Calculations on a Te_P center (site 5 of 5) in In5GaP5As (Cm) (substitution level 1/15) with DFT (PBEsol) (remark: doubtful) yield a substitution energy E_sub of 0.51 eV.
Calculations on the (100) surface of TaGeSb (P4/nmm) (9.3 Å film) with r2SCAN+SOC (remark: doubtful: it includes the strain energy of another functional's geometry) yield an E_surf of 1.52 J m⁻².
With AM05, we obtain for a (100)-oriented surface of ordered Mg0.2Cd0.8S0.6Te0.4 (I-4m2) (film 6.5 angstroms in thickness) (remark: doubtful: it includes the strain energy of another functional's geometry) an E_surf of 0.36 J m⁻².
With HSE06 hybrid DFT, we obtain for a V_Cs (q = 0) center in CsLa2CuSe4 (Cmcm) (32-atom supercell, elemental reference states) (remark: doubtful: it includes the strain energy of another functional's geometry) a defect formation enthalpy ΔHf of 3.66 eV.
With MS-PBEl, we obtain for a neutral Se interstitial in Pb3SnSSe3 (Amm2) (32-atom cell) (remark: doubtful: the cells may differ in a second way, such as a distortion that only some of them made, so their differences needn't come from the stated change) a calculated energy gap between occupied and unoccupied states of 0.044 eV.
Calculations on a V_Pd (q = 0) center in Mg2PdBi (P4/mmm) (32-atom supercell, elemental reference states) with DFT (PBEsol) yield a defect formation enthalpy ΔHf of 1.48 eV.
Calculations on a (110)-oriented surface of HfZr2Cu (P4/mmm) (film 6.7 angstroms in thickness) with r2SCAN+D3(BJ)-ATM+SOC (remark: doubtful: it includes the strain energy of another functional's geometry) yield an E_surf of 1.99 J m⁻².
With rVV10, we obtain for a (10-10)-oriented surface of U4ReOsAl6 (P-3m1) (film 9.0 angstroms in thickness) (remark: doubtful: it includes the strain energy of another functional's geometry) an E_surf of 1.80 J m⁻².
With DFT (PBEsol), we obtain for a (001)-oriented surface of WRh4Pt4 (I4/mmm) (film 5.8 angstroms in thickness) a density of states within about 0.2 eV of the Fermi energy of 1.196 states/eV per atom.
With vdW-DF-C09, we obtain for Rh2NiZn3 (P4/mmm) a calculated bandgap of 0.00 eV.
With r2SCAN+SOC, we obtain for a (11-20)-oriented surface of RbBiF6 (R-3) (film 11.7 angstroms in thickness) an EA of 6.26 eV.
Calculations on a (11-20)-oriented surface of Ba2PtSi (R3m) (film 6.5 angstroms in thickness) with HSE06 hybrid DFT yield a work function φ of 2.54 eV.
With PET-MAD-S 1.6 (machine-learned potential), we obtain for ordered Hf0.5Zr4.5Ga3O (Amm2) (two dopants in close proximity) a pairwise interaction energy ΔE_int (positive = repulsive) of 0.002 eV.
With HISS, we obtain for the (001) surface of CsLiI2 (P4/nmm) (10.5 Å film) a calculated minimum direct band gap of 5.252 eV.
With DFT (PBEsol), we obtain for ordered Cd0.2Hg0.8Se0.2Te0.8 (Imm2) a lowest optical-branch frequency at the BZ center (negative for an imaginary mode) of 17.49 cm-1.
Calculations on a (110)-oriented surface of ZrNH (F-43m) (film 7.0 angstroms in thickness) with DFT (PBEsol) yield an EA of 2.79 eV.